Crystal  Case  Theory  Remark  ¹⁷O NMR quadrupolar coupling parameter C_Q [MHz]  EFG tensor asymmetry
low-density a-InGaZnO$_4$ (ρ = 5.53 g/cm³)  O atom (bonded to 1 In, 1 Ga and 1 Zn; 3.96 Å from the defect) at an O vacancy holding one H (charge -1; as H on metal; the missing O was bonded to 1 In and 2 Ga; nearest metals Ga at 1.6 Å, In at 2.1 Å, Ga at 2.5 Å, Zn at 3.4 Å and In at 3.5 Å)  r2SCAN meta-GGA  such values missed their lab check; a learned potential made the glass; metals trap two of the electrons, and in HSE06 such forms are almost never as stable as charge +1; includes a lasting rearrangement of the glass  4.94  0.56